[HSE06+D3(BJ)] VSn2S6 [R-3], sheet, 1 layer: calculated bandgap energy = 0.00 eV
[HISS] PdCu5Zn6 intermetallic [Cmmm, #65], (0 1 0) facet, 11.4 Å film: electron work function = 4.43 eV
[DFT-HSE06] ordered Ba2Si0.5Ge0.5 [R-3m, #166]: calculated bandgap energy = 0.37 eV
[DFT-PBEsol] monoclinic Y2O3(0 0 1) slab, 14.0 Å film: E_vac − E_VBM = 2.52 eV